DFT results

| compound | space group | system | method | remark | result |
|---|---|---|---|---|---|
| silicon-I | - | Ge_Si–V_Si pair | r²SCAN | the host may rearrange around Ge_Si–v_Si(-2) | transition level above valence band (-1/-2) 0.83 eV |
| B2AsP | P-4m2 | O on P's site | HSE | - | transition level above valence band (+1/0) 0.58 eV; transition level below conduction band (+1/0) 1.22 eV |
| hexagonal RbMgF3 | P63/mmc | Li on Mg's site, site 4f at 1/3 2/3 0.65 | r2SCAN with HSE06 band edges | further charges may be stable | transition level above valence band (0/-1) 3.13 eV; transition level below conduction band (0/-1) 6.17 eV |
| monoclinic BiIn2GaS6 | P21/m, No. 11 | Mg_In center, site 2e at 0.24 0.25 0.78 | r2SCAN+rVV10 with HSE06 band edges | further charges may be stable | transition level above valence band (0/-1) 0.38 eV; transition level below conduction band (0/-1) 2.34 eV |